Simulation summary

[HSE06] silver selenide [Pnma], (010) facet, d_slab = 4.8 Å: calculated Eg^dir = 2.944 eV; vs experiment: bulk Ag2Se (β, orthorhombic, P212121): band gap 0.15 eV (bulk)
[PBEsol] Rb2AgAuH6 [I4/mmm], (100) surface, 11.7 Å film: calculated Eg^dir = 2.334 eV
[rMS-RPBEl] HfTaSi2C4 [P3m1], (11-20) surface, 6.5 Å film: calculated Eg^dir = 0.821 eV
[BLYP] Ca₂Cu₂Ga [Immm], (100) facet, d_slab = 8.5 Å (remark: doubtful): density of states within about 0.2 eV of the Fermi energy = 0.518 states/eV per atom
[PBEsol] Cs₃Au₂Br [P4/mmm]: volume = 36.7 Å³/atom
[rev-vdW-DF2] Ag₂Al₂STe₃ [C2], Br at the S position (Br_S), site fraction 1/4: calculated widest band gap in the vicinity of the Fermi level = 1.000 eV, calculated HOMO-LUMO energy gap ΔEHL = 0.000 eV
[r²SCAN+D3(BJ)-ATM] lithium thioindate [Pna2₁], (100) facet, d_slab = 3.4 Å: calculated bandgap = 2.86 eV; vs experiment: bulk LiInS2 (Pna21): band gap 3.59 eV (298 K)
[PBEsol] MnIr₃ [Pm3̄m], (111) facet, d_slab = 4.4 Å: E_vac − EF = 5.18 eV
[r²SCAN] MgCd2Hg2S5 [Imm2], (100) surface, 6.2 Å film: γ_surf = 0.44 J/m2
[SevenNet-l3i5 (machine-learned potential)] CoNiGe2 [Pmn21], (010) surface, 5.3 Å film: γ_surf = 1.58 J/m2
[PBEsol] YAg6Al4 [P-6m2], Cd substituting for Ag (11-fold site), 1 in 18: density of states within about 0.4 eV of the Fermi energy = 0.303 states/eV per atom
[PBEsol+D3(BJ)] Hg2Zn2SeTe3 [P1] (remark: doubtful: so small a gap may close between the k-points): calculated bandgap = 0.08 eV
[r²SCAN+SOC] Rh₈Sn [I4/mmm], (100) facet, d_slab = 8.1 Å: density of states within about 0.2 eV of the Fermi energy = 1.650 states/eV per atom
[LDA] Y₄CNS₂ [P3̄m1], neutral N vacancy (V_N), vs. pure elements, 32 atoms/cell (remark: doubtful: it includes the strain energy of another functional's geometry): formation energy E_f = 5.15 eV
[r²SCAN+rVV10] Ti₄RhCo [P4/mmm], (110) facet, d_slab = 8.5 Å (remark: doubtful: it includes the strain energy of another functional's geometry): γ_surf = 2.44 J/m2
[r²SCAN] MgMnIn4S8 [R3m], Hg substituting for In (4-fold site), 1 in 8 (remark: not the ground state): density of states within about 0.4 eV of the Fermi energy = 0.127 states/eV per atom, spin polarization near the Fermi level = 99.90 %, total spin moment per cell = 8.998 Bohr magnetons, largest on-site spin moment = 4.289 Bohr magnetons
[PET-OMat-S+D3(BJ) (machine-learned potential)] NaAg2Cl3 [I4/mmm]: bulk modulus B0 = 43 GPa
[PBEsol] Ag2CuAl2 [R-3m]: elastic stiffness coefficient c33 = 215.4 GPa, elastic stiffness coefficient c44 = 32.21 GPa, Voigt-Reuss-Hill Poisson ratio ν_VRH = 0.368, vL (polycrystal) = 4.665 km s⁻¹, S-wave velocity of the polycrystalline material = 2.131 km s⁻¹, Debye temperature from elastic constants = 288.9 K
[r²SCAN+rVV10] potassium hexafluoroiridate(V) [R3̄m]: total magnetic moment per atom = 0.25 Bohr magnetons per atom
[r²SCAN+rVV10] HfZrCoSi₂ [C2/m], neutral C interstitial (Cᵢ), vs. pure elements, 30 atoms/cell (remark: doubtful: it includes the strain energy of another functional's geometry): formation energy E_f = 0.89 eV
[r²SCAN] Rb₂OsF₆ [Fm3̄m], (111) facet, d_slab = 14.9 Å: mean NN distance = 2.181 Å, distance between the top and bottom atomic planes of the slab = 12.11 Å, minimum atomic pair distance r_min = 1.946 Å
[HSE06] TaMo₂ReSe₈ [Pmm2], neutral Mo vacancy (V_Mo) (site 1 of 2), vs. pure elements, 24 atoms/cell (remark: doubtful: it includes the strain energy of another functional's geometry): formation energy E_f = 4.40 eV
[r²SCAN] ScHf₅C₆ [C2/m], (010) facet, d_slab = 14.7 Å: density of states within about 0.2 eV of the Fermi energy = 0.293 states/eV per atom
[HISS] LaPd₂Ga [R3̄m], (101̄0) facet, d_slab = 7.6 Å: E_vac − EF = 3.18 eV
[PBEsol] CoNi₂ [I4₁/amd]: lowest Γ-point phonon frequency excluding acoustic modes (imaginary reported as negative) = 117.6 cm-1
[HSE06] 8H-zinc sulfide, I at the S position (I_S) (site 4 of 4), doped with 3.12% iodine: calculated HOMO-LUMO energy gap ΔEHL = 0.000 eV
[r²SCAN] BaRh₂Si₉ [P1̄]: cell parameter a = 6.234 Å, length of lattice vector b = 6.254 Å, c-axis lattice parameter = 11.12 Å
[PBEsol] Ti₄CrN₅ [R3̄m]: cell parameter a = 2.971 Å, c-axis lattice parameter = 35.71 Å
[MS-PBEl] fcc iron, Ag at a substitutional site (Ag_Fe), site fraction 1/27 (remark: doubtful: it includes the strain energy of another functional's geometry): energy of substitution = 0.83 eV
[r²SCAN] kesterite CZTSe, Co at the Sn position (Co_Sn), site fraction 1/5: cell parameter a = 5.658 Å, c-axis lattice parameter = 11.33 Å, mean dopant–neighbour distance over the 4 closest atoms = 2.385 Å, volumetric strain based on volume per atom = -1.902 %
[MS-B86bl] In₆N₃PAs₂ [Cm], C at the N position (C_N) (site 2 of 3), site fraction 1/9 (remark: doubtful: it includes the strain energy of another functional's geometry): energy of substitution = 1.44 eV
[HSE06@PBE] InAlPSb [P3m1], (11-20) surface, 6.4 Å film: calculated Eg^dir = 1.734 eV